First-principles data

With rev-vdW-DF2, we obtain for the reaction SiH2N(C(CH3)(NCH(CH3)2))(CH(CH3)2)* → SiHN(C(CH3)(NCH(CH3)2))(CH(CH3)2)* + H* on Ni/Si-terminated NiSi(010) (axes b < a < c) a Si-H distance in the transition state (breaking bond) of 2.17 Å, a magnitude of the transition state's imaginary frequency (rigid slab) of 511 cm-1, a net Bader charge on the adsorbate in the transition state of -1.02 e and a zero-point correction to the forward barrier of -0.07 eV.

With rev-vdW-DF2, we obtain for SiH$_{2}$F* → SiHF* + H* on the Si-terminated Mo$_{3}$Si(110) surface a Si-H distance in the transition state (breaking bond) of 2.29 Å, a magnitude of the transition state's imaginary frequency (rigid slab) of 464 cm-1, a net Bader charge on the adsorbate in the transition state of -0.42 e and a zero-point correction to the forward barrier of -0.08 eV.

With rev-vdW-DF2, we obtain for scission of chemisorbed SiH$_{4}$ into adsorbed SiH$_{3}$ and adsorbed H on CsCl-type RuSi(110) with Ru/Si termination (remark: it probably has a faster way to split) a Si-H distance in the transition state (breaking bond) of 3.26 Å, a magnitude of the transition state's imaginary frequency (rigid slab) of 485 cm-1, a net Bader charge on the adsorbate in the transition state of -0.01 e and a zero-point correction to the forward barrier of -0.07 eV.

Calculations on the surface reaction SiHF$_{3}$(a) → SiF$_{3}$(a) + H(a) on the Si termination of hexagonal MoSi$_{2}$(10$\bar{1}$1) with rev-vdW-DF2 (remark: the saddle is mainly another motion than the bond's breaking) yield a Si-H distance in the transition state (breaking bond) of 1.50 Å, a magnitude of the transition state's imaginary frequency (rigid slab) of 53 cm-1, a net Bader charge on the adsorbate in the transition state of -0.09 e and a zero-point correction to the forward barrier of -0.03 eV.

Calculations on SiH$_{3}$F(ads) → SiH$_{2}$F(ads) + H(ads) on Ti$_{5}$Si$_{3}$(0001) with mixed Si/Ti termination with rev-vdW-DF2 (remark: the saddle has no imaginary mode on a rigid slab; the program warned about an electronic state; the barrier may be too low, as DFT didn't follow the whole path; it probably has a faster way to split; the saddle is mainly another motion than the bond's breaking) yield a Si-H distance in the transition state (breaking bond) of 2.15 Å, a net Bader charge on the adsorbate in the transition state of -1.25 e and a zero-point correction to the forward barrier of -0.06 eV.

Calculations on splitting of chemisorbed SiHF$_{3}$ into adsorbed SiF$_{3}$ and a hydrogen adatom on Si-terminated C54-type TiSi$_{2}$(111) with rev-vdW-DF2 (remark: DFT didn't follow the whole path) yield a Si-H distance in the transition state (breaking bond) of 1.69 Å, a magnitude of the transition state's imaginary frequency (rigid slab) of 34 cm-1, a net Bader charge on the adsorbate in the transition state of -0.55 e and a zero-point correction to the forward barrier of -0.05 eV.

Calculations on the decomposition of adsorbed SiH$_{2}$Cl to adsorbed SiHCl and adsorbed H on silicon-terminated TiSi(210) (indexed with b < c < a) with rev-vdW-DF2 yield a Si-H distance in the transition state (breaking bond) of 2.03 Å, a magnitude of the transition state's imaginary frequency (rigid slab) of 702 cm-1, a net Bader charge on the adsorbate in the transition state of -0.68 e and a zero-point correction to the forward barrier of -0.08 eV.

Calculations on Si$_{3}$H$_{8}$* + Cl* → SiH$_{3}$SiH$_{2}$SiH$_{2}$* + HCl* on the Si-terminated PtSi(011) surface (b < a < c) with rev-vdW-DF2 yield a Si-H distance in the transition state (breaking bond) of 1.98 Å, a H-Cl distance in the transition state (forming bond) of 1.59 Å, a magnitude of the transition state's imaginary frequency (rigid slab) of 928 cm-1, a net Bader charge on the adsorbate in the transition state of -0.25 e and a zero-point correction to the forward barrier of -0.11 eV.

Calculations on the reaction SiH2N(CH3)2* → SiHN(CH3)2* + H* on Si-terminated MnP-type RhSi(011) (axes b < a < c) with rev-vdW-DF2 yield a Si-H distance in the transition state (breaking bond) of 2.78 Å, a magnitude of the transition state's imaginary frequency (rigid slab) of 161 cm-1, a net Bader charge on the adsorbate in the transition state of -0.04 e and a zero-point correction to the forward barrier of -0.07 eV.

With rev-vdW-DF2, we obtain for SiHF$_{3}$* → SiF$_{3}$* + H* on the Si-terminated NiSi$_{2}$(111) surface a Si-H distance in the transition state (breaking bond) of 1.65 Å, a magnitude of the transition state's imaginary frequency (rigid slab) of 245 cm-1, a net Bader charge on the adsorbate in the transition state of -0.33 e and a zero-point correction to the forward barrier of -0.10 eV.

With rev-vdW-DF2, we obtain for SiH$_{3}$(ads) → SiH$_{2}$(ads) + H(ads) on CoSi$_{2}$(110) with mixed Co/Si termination a Si-H distance in the transition state (breaking bond) of 2.33 Å, a magnitude of the transition state's imaginary frequency (rigid slab) of 436 cm-1, a net Bader charge on the adsorbate in the transition state of 0.02 e and a zero-point correction to the forward barrier of -0.07 eV.

Calculations on the reaction Si3H8* + Cl* → SiH3SiH2SiH2* + HCl* on Si-terminated tetragonal WSi2(112) with rev-vdW-DF2 yield a Si-H distance in the transition state (breaking bond) of 1.81 Å, a H-Cl distance in the transition state (forming bond) of 1.72 Å, a magnitude of the transition state's imaginary frequency (rigid slab) of 791 cm-1, a net Bader charge on the adsorbate in the transition state of -0.41 e and a zero-point correction to the forward barrier of -0.11 eV.

Calculations on SiH$_{3}$Cl(ads) → SiH$_{2}$Cl(ads) + H(ads) on the Mo(111) surface with rev-vdW-DF2 (remark: it probably has a faster way to split) yield a Si-H distance in the transition state (breaking bond) of 2.16 Å, a magnitude of the transition state's imaginary frequency (rigid slab) of 310 cm-1, a net Bader charge on the adsorbate in the transition state of -0.83 e and a zero-point correction to the forward barrier of -0.03 eV.

With rev-vdW-DF2, we obtain for cyclo[C(CH$_{2}$CH$_{3}$)(SiH$_{2}$)CHCHCHCH]* → cyclo[C(CH$_{2}$CH$_{3}$)(SiH)CHCHCHCH]* + H* on Si-terminated IrSi(011) (b < a < c) (remark: the saddle has no imaginary mode on a rigid slab) a Si-H distance in the transition state (breaking bond) of 2.21 Å, a net Bader charge on the adsorbate in the transition state of -0.43 e and a zero-point correction to the forward barrier of -0.03 eV.

With rev-vdW-DF2, we obtain for SiH$_{2}$_ad → SiH_ad + H_ad on the (010) facet of ScSi terminated by both Sc and Si (axis lengths c < a < b) (remark: the program warned about an electronic state; the barrier may be too low, as DFT didn't follow the whole path) a Si-H distance in the transition state (breaking bond) of 2.05 Å, a magnitude of the transition state's imaginary frequency (rigid slab) of 182 cm-1, a net Bader charge on the adsorbate in the transition state of -1.37 e and a zero-point correction to the forward barrier of -0.04 eV.

With rev-vdW-DF2, we obtain for cleavage of a bond to H in SiH$_{2}$N(C(CH$_{3}$)(NCH$_{3}$))(CH$_{3}$)* forming SiHN(C(CH$_{3}$)(NCH$_{3}$))(CH$_{3}$)* and H* on cobalt (0001) a Si-H distance in the transition state (breaking bond) of 2.05 Å, a magnitude of the transition state's imaginary frequency (rigid slab) of 513 cm-1, a net Bader charge on the adsorbate in the transition state of -0.38 e and a zero-point correction to the forward barrier of -0.11 eV.

With rev-vdW-DF2, we obtain for the reaction SiH(CH3)3* → Si(CH3)3* + H* on Cu(111) a Si-H distance in the transition state (breaking bond) of 1.89 Å, a magnitude of the transition state's imaginary frequency (rigid slab) of 264 cm-1, a net Bader charge on the adsorbate in the transition state of 0.02 e and a zero-point correction to the forward barrier of -0.07 eV.

With rev-vdW-DF2, we obtain for SiH$_{2}$F$_{2}$* → SiHF$_{2}$* + H* on the Si-terminated TaSi$_{2}$(10$\bar{1}$2) surface a Si-H distance in the transition state (breaking bond) of 2.10 Å, a magnitude of the transition state's imaginary frequency (rigid slab) of 540 cm-1, a net Bader charge on the adsorbate in the transition state of -0.79 e and a zero-point correction to the forward barrier of -0.07 eV.

With rev-vdW-DF2, we obtain for SiHCl$_{2}$(ads) → SiCl$_{2}$(ads) + H(ads) on CoSi(100) with mixed Co/Si termination a Si-H distance in the transition state (breaking bond) of 2.22 Å, a magnitude of the transition state's imaginary frequency (rigid slab) of 311 cm-1, a net Bader charge on the adsorbate in the transition state of -0.08 e and a zero-point correction to the forward barrier of -0.05 eV.